{"compound": "HfMnH7", "space_group": "R3m", "method": "r2SCAN meta-GGA", "ΔH_f [eV per atom]": -0.17}
{"compound": "LiYSi", "space_group": "P-62m", "system": "no spin", "method": "r2SCAN meta-GGA", "ΔH_f [eV per atom]": -0.67}
{"compound": "KNbS3", "space_group": "Cmcm", "method": "HSEsol", "ΔH_f [eV per atom]": -1.18}
{"compound": "LaMgCu2", "space_group": "P63/mmc", "method": "r2SCAN meta-GGA", "ΔH_f [eV per atom]": -0.15}
{"compound": "Mn2Be", "space_group": "I4/mcm", "method": "r2SCAN meta-GGA", "ΔH_f [eV per atom]": -0.06}
{"compound": "MgFeCo2", "space_group": "Fm-3m", "method": "r2SCAN meta-GGA", "ΔH_f [eV per atom]": 0.09}
{"compound": "Ta2W3Si4", "space_group": "P21/c", "method": "r2SCAN meta-GGA", "ΔH_f [eV per atom]": -0.20}
{"compound": "tetragonal bismuth(III) oxybromide", "space_group": "P4/nmm", "method": "r2SCAN+rVV10", "ΔH_f [eV per atom]": -1.29, "experimental value": "formation enthalpy -297 kJ/mol"}
{"compound": "Ba2CoTaO6", "space_group": "C2/m", "method": "r2SCAN+U", "ΔH_f [eV per atom]": -2.82}
{"compound": "Ba6(S3)(SH)2SF6", "space_group": "P1", "method": "r2SCAN+rVV10", "ΔH_f [eV per atom]": -2.67}
{"compound": "rhombohedral gallium(III) fluoride", "system": "no spin", "method": "r2SCAN+U", "ΔH_f [eV per atom]": -2.92, "experimental value": "GaF3 (R-3c): formation enthalpy -1163 kJ/mol (298 K)"}
{"compound": "KAs", "space_group": "P212121", "method": "r2SCAN+rVV10", "ΔH_f [eV per atom]": -0.59, "experimental value": "formation enthalpy -0.5332 eV/atom (298 K)"}
{"compound": "Mn2PdAs", "space_group": "P21/m", "method": "r2SCAN meta-GGA", "ΔH_f [eV per atom]": -0.44}
{"compound": "ThUPdPt5", "space_group": "P4/mmm", "method": "r2SCAN meta-GGA", "ΔH_f [eV per atom]": -0.97}
{"compound": "ZrP2S6", "space_group": "P42/m", "method": "GGA-PBE", "ΔH_f [eV per atom]": -0.68}
{"compound": "MgV4O5", "space_group": "C2/m", "method": "r2SCAN meta-GGA", "ΔH_f [eV per atom]": -2.36}
{"compound": "Sc2SbAsO6", "space_group": "R3", "method": "rev-vdW-DF2", "ΔH_f [eV per atom]": -2.50}
{"compound": "Fr4Sn2S5", "space_group": "Cm", "method": "r2SCAN meta-GGA", "ΔH_f [eV per atom]": -1.07}
{"compound": "EuZnAsF", "space_group": "P4/nmm", "method": "r2SCAN meta-GGA", "ΔH_f [eV per atom]": -2.06}
{"compound": "YFeCoH6", "space_group": "R3m", "method": "r2SCAN meta-GGA", "ΔH_f [eV per atom]": -0.25}
{"compound": "Mg3AlBN4", "space_group": "P2/m", "method": "r2SCAN meta-GGA", "ΔH_f [eV per atom]": -1.17}
{"compound": "RbSn2Cl5", "space_group": "I4/mcm", "method": "HSEsol", "ΔH_f [eV per atom]": -1.35}
{"compound": "K4(CO3)(O2)", "space_group": "P-1", "method": "r2SCAN meta-GGA", "ΔH_f [eV per atom]": -1.59}
{"compound": "Li3Fe3MoO8", "space_group": "R-3m", "method": "r2SCAN+U", "ΔH_f [eV per atom]": -1.87}